Task: estimate the HSE06 hybrid DFT result for the point defect As$_{N}$ (next to 3 Al and 3 Y) in Y$_3$Sc$_2$Al$_2$N$_7$ (space group C2/m) (1 in 21) (remark: doubtful: it includes the strain energy of another functional's geometry).
Answer: substitution energy 2.9 eV

Q: What does PET-OMat-S (machine-learned potential) give for Te substituting for Bi in Rb2KAu3Bi2 (space group R-3m) (1 in 8)?
A: The substitution energy is -0.8 eV.

Q: What does DFT-LDA give for the point defect Hg$_{Ga}$ (site 3 of 4) in Ga$_4$Al$_3$N$_5$P$_2$ (space group Cm) (1 in 8) (remark: doubtful: it includes the strain energy of another functional's geometry)?
A: The substitution energy is 3.2 eV.

Task: estimate the SevenNet-0 (machine-learned potential) result for the point defect Co$_{Ru}$ in CaRu$_2$Ga$_3$ (space group Cmcm) (1 in 8).
Answer: substitution energy 0.3 eV

Q: What does PET-OMat-S (machine-learned potential) give for the point defect Ge$_{Au}$ in B11 TiAu (1 in 16)?
A: The substitution energy is 0.4 eV.

Task: estimate the rVV10 result for the point defect As$_{S}$ (site 1 of 8) in Hf$_2$ZrNbS$_8$ (space group P3m1) (1 in 24).
Answer: substitution energy 2.8 eV

Task: estimate the rVV10 result for the point defect Ga$_{C}$ (site 3 of 4) in AgC$_4$NH$_3$I (space group P$\bar{1}$) (1 in 16).
Answer: substitution energy 2.4 eV

Q: What does PET-OMAD-S (machine-learned potential) give for Pt substituting for Cu (next to 2 Ag and 10 Cu) in NiAg2Cu5 (space group Pmmm) (1 in 20)?
A: The substitution energy is -0.7 eV.

Q: What does rMS-RPBEl give for the point defect Cd$_{Ag}$ in Pd$_5$AgP (space group P4/mmm) (1 in 4) (remark: doubtful: it includes the strain energy of another functional's geometry)?
A: The substitution energy is -1.0 eV.

Task: estimate the HSE06+D3(BJ) result for the point defect N$_{S}$ (site 2 of 6) in NbW$_3$S$_6$Te$_2$ (space group P3m1) (1 in 18).
Answer: substitution energy 2.4 eV

Q: What does r²SCAN+D4 give for P substituting for Se (6-fold site) in Bi8Se3 (space group C2/m) (1 in 9) (remark: doubtful)?
A: The substitution energy is 1.0 eV.

Q: What does r2SCAN meta-GGA give for Pt substituting for Fe in Cr6MnFe (space group P4/mmm) (1 in 4) (remark: doubtful: the cells may be in different spin or electronic states, so their differences needn't come from the stated change)?
A: The substitution energy is -2.1 eV.

Task: estimate the GGA-PBEsol result for the point defect Ru$_{Rh}$ in Nb$_2$Mn$_3$Rh (space group P6$_3$/mmc) (1 in 6).
Answer: substitution energy 0.4 eV

Q: What does GGA-PBEsol give for Cd substituting for B (site 2 of 5) in MgB7 (space group C2/m) (1 in 56)?
A: The substitution energy is 6.2 eV.

Task: estimate the r²SCAN+SOC result for the point defect Pb$_{Zr}$ (next to 6 N) in HfZr$_3$CN$_3$ (space group P4mm) (1 in 12).
Answer: substitution energy 7.1 eV

Task: estimate the HSE06 hybrid DFT result for the point defect Al$_{Pt}$ in Ca$_3$Pt$_6$PdB$_2$ (space group C2/m) (1 in 18).
Answer: substitution energy 0.6 eV